DFT results

At the RPBE//rev-vdW-DF2 level, CHC(a) → CH(a) + C(a), RuAl(110), Al/Ru termination (remark: not checked against measurements) shows a reaction energy (each species adsorbed separately) of -0.44 eV.

According to r2SCAN+rVV10//rev-vdW-DF2, the splitting of surface-bound Ta(CH3)2(NH2)Cl2 into surface-bound Ta(CH3)(NH2)Cl2 and CH3 on the nitrogen-terminated (10-11) face of the epsilon phase of TaN (remark: this method puts whole depositions too far uphill; a bond is so stretched that an adsorbate may be little more than its pieces) has a reaction energy (each species adsorbed separately) of -0.81 eV.

At the optB88-vdW//rev-vdW-DF2 level, the reaction CHCHCH* → CHCHC* + H* on Si-terminated Mo5Si3(110) (remark: not checked against measurements) shows a reaction energy (each species adsorbed separately) of 0.23 eV.

According to RPBE//r2SCAN+rVV10, the reaction O-SiH2(NHtBu)* + iPrOH → O-SiH2(OiPr)* + tBuNH2 (co-reactant's ligand exchange; following O-H* + SiH2(NHtBu)2 → O-SiH2(NHtBu)* + tBuNH2; the grafted Si is bonded to one O of the surface) on α-cristobalite SiO2(101) slab with 4.9 single Si–OH groups per square nanometer of surface (1.63 nm² cell) (remark: not checked against measurements; the by-product is still bonded) has a reaction energy (from the separated reactants to the adsorbed products, before desorption) of 0.60 eV and a desorption energy of the gaseous product of -0.98 eV.

According to r2SCAN+rVV10//rev-vdW-DF2, CH3CHCH2N(CH3)CH3* → CH3N(CH3)CH2CHCH2* + H* on the Ni/Si-terminated NiSi(010) surface (lattice parameters b < a < c) (remark: not checked against measurements) has a reaction energy (each species adsorbed separately) of -0.54 eV.

At the RPBE//rev-vdW-DF2 level, the decomposition of CHCCHCC* to CHCC* + CHC* on the (110) face of IrAl terminated by both aluminum and iridium and carrying 15.6 Al adatoms per square nanometer (1.02 nm² cell) (remark: not checked against measurements; the surface itself rearranges; the products may have a lower form, or attract) shows a reaction energy (each species adsorbed separately) of 0.88 eV.

According to r2SCAN+rVV10//rev-vdW-DF2, the reaction Ru(acac)2(CO)2* → Ru(CH3C(O)CC(CH3)O)(acac)(CO)2* + H* on Ru/Si-terminated CsCl-type RuSi(110) (acac: acetylacetonate) (remark: this method puts whole depositions too far uphill) has a reaction energy (each species adsorbed separately) of -0.70 eV.

At the r2SCAN+rVV10 level, the reaction Si-O + H2S → Si-SH + H-O of one molecule with one Si-O bond in OSG network (SiCOH) of composition Si22C22O33H66 with as many CH3 groups as silicon atoms (at one 1.64 Å bond picked for a low transition state, with the attacked Si bonded to 3 O and 1 C, and the leaving O to 2 Si at an angle of 127° to the bond) (remark: this method missed its lab check on reaction energies; the glass is a bond-switching model) shows a reaction energy (from the free gas and the empty glass, negative if favourable) of 0.51 eV.

At the PBE0-D3(BJ) on r2SCAN+rVV10 geometries level, the reaction Si-O + H2S → Si-SH + H-O of one molecule with one Si-O bond in amorphous phosphosilicate with a 1:8 phosphorus-to-silicon atom ratio (represented by Si32P4O74) (at one 1.62 Å bond picked for a low transition state, with the attacked Si bonded to 4 O, and the leaving O to 2 Si at an angle of 132° to the bond) (remark: the same calculation in r2SCAN+rVV10 missed its lab check on reaction energies; the glass is a bond-switching model) shows a reaction energy (from the free gas and the empty glass, negative if favourable) of 0.35 eV.

At the optB88-vdW//rev-vdW-DF2 level, the elementary step CH3OH* → CH3O* + H* on CO-covered Ir(211) with 9.1 preadsorbed CO per nm² (1.09 nm² cell) (remark: not checked against measurements) shows a reaction energy (each species adsorbed separately) of 0.47 eV.

At the RPBE//rev-vdW-DF2 level, the reaction cyclo[C(CH3)CH2CH2CHCH]* → MeCpH* + H* on Si-terminated HfSi(210) (axes b < c < a) (MeCpH: 1-methylcyclopentadiene) (remark: not checked against measurements) shows a reaction energy (each species adsorbed separately) of 0.27 eV.

According to rev-vdW-DF2, the decomposition of surface-bound CH2CC to surface-bound CH2 and C2 on aluminum-terminated Ni2Al3(10-11) (remark: not checked against measurements) has a reaction energy (each species adsorbed separately) of 0.25 eV.

At the RPBE//rev-vdW-DF2 level, OH* dissociation to H* and O* on the Si/Ti-terminated Ti5Si3(0001) surface (remark: not checked against measurements; the program warned about an electronic state; an adsorbed atom has sunk below the surface) shows a reaction energy (each species adsorbed separately) of -2.00 eV.

At the rev-vdW-DF2 level, I transfer from adsorbed SiI3 to the Mo/Si-terminated tetragonal MoSi2(110) surface to give SiI2* and I* (remark: not checked against measurements) shows a reaction energy (each species adsorbed separately) of -0.27 eV.

According to r2SCAN+rVV10//rev-vdW-DF2, the surface reaction SiCl2I2_ads → SiCl2I_ads + I_ads on CoSi2(110), Co/Si termination (remark: not checked against measurements) has a reaction energy (each species adsorbed separately) of -1.74 eV.

At the HSE06-D3(BJ)//r2SCAN+rVV10 level, the reaction CH2* → CH* + H* (decomposition of an adsorbed fragment; the group's H moves to a surface Ge atom that is three or more bonds from its site) bridging neighbouring atoms of two dimers in one row (Ge and Ge) on otherwise clean Si(001)-2×1 with a top layer of Ge (2.36 nm² cell) (remark: not checked against measurements; a state with two lone dangling bonds may have a lower, spin-polarized form; the surface rearranged as it relaxed) shows a reaction energy of 1.64 eV.

At the r2SCAN+rVV10//rev-vdW-DF2 level, the elementary step CH3CH2OH* → CH3CH2O* + H* on CH2CHCHCH2-covered Mo(110) with 1.8 preadsorbed CH2CHCHCH2 per nm² (1.12 nm² cell) (remark: not checked against measurements; the layer has a lower arrangement that the search missed) shows a reaction energy (each species adsorbed separately) of -1.91 eV.

According to r2SCAN+rVV10//rev-vdW-DF2, the reaction H2* + Cl* → HCl* + H* on Al/Cu-terminated θ-CuAl2(101) (remark: not checked against measurements) has a reaction energy (each species adsorbed separately) of 1.10 eV.

According to r2SCAN+rVV10, the reaction In-O + H2 → In-H + H-O of one molecule with one In-O bond in In2O3 glass (at one 2.23 Å bond picked as typical, with the attacked In bonded to 6 O, and the leaving O to 4 In at angles of 101°, 103° and 114° to the bond) (remark: this method missed its lab check on reaction energies; a learned potential made the glass; other bonds change too; the search is unsure in glasses with a metal; reducing the cations instead may be far more favourable) has a reaction energy (from the free gas and the empty glass, negative if favourable) of 1.02 eV.

According to HSE06-D3(BJ)//r2SCAN+rVV10 with a ωB97M-V cluster correction, the etch step (*N)SiF3 + Cl2(g) → *NCl + SiClF3(g) (Cl2 breaking the last Si-N back bond; once the site has reacted with 2 HF; the site also has a dative bond) on β-Si3N4(0001) with 6.0 NH2 and 6.0 NH per nm² (1.50 nm² cell) (remark: not checked against measurements; other bonds change too; the reference surface relaxed to a lower form) has a reaction energy (from the separated reactants to the separated products) of 0.08 eV.

At the r2SCAN+rVV10 level, the reaction CH3* + H* → CH4(g) (recombinative desorption) at two bonded surface atoms (Ga-CH3 and P-H) on otherwise clean GaAs(110) (1.35 nm² cell) (remark: not checked against measurements) shows a reaction energy (to the separated products) of 0.19 eV, a reaction energy (to the adsorbed products, before desorption) of 0.00 eV and a desorption energy of the gaseous product of 0.19 eV.

At the rev-vdW-DF2 level, the splitting of Zr(CH3)2* into Zr(CH3)* and CH3* on the silicon-terminated (021) face of ZrSi2 (c the shortest axis, b the longest) (remark: this method puts whole depositions too far uphill) shows a reaction energy (each species adsorbed separately) of -0.70 eV.

According to rev-vdW-DF2//r2SCAN+rVV10, the reaction O-Ti(NMe2)3* + O3 → O-Ti(NMe2)2(NMeCH2-OOOH)* (oxidant's insertion; following O-H* + Ti(NMe2)4 → O-Ti(NMe2)3* + HNMe2; the grafted Ti is bonded to one O of the surface) on hydroxylated anatase-phase TiO2 (001), terminal OH site density 4.7 per nm² (1.28 nm² cell) (remark: not checked against measurements; the starting surface has a lower form) has a reaction energy (from the separated reactants to the product) of -2.11 eV.

At the r2SCAN+rVV10 level, the etch step (*C)2CH2 + H(g) → (*C)CH3 + *C• (H• breaking the C-C back bond; once the site has reacted with 1 H2) on diamond(111) with a full monolayer of H on the top C atoms, one each (0.88 nm² cell) (remark: not checked against measurements; its electronic state is in doubt) shows a reaction energy (from the separated reactants to the product) of -1.49 eV.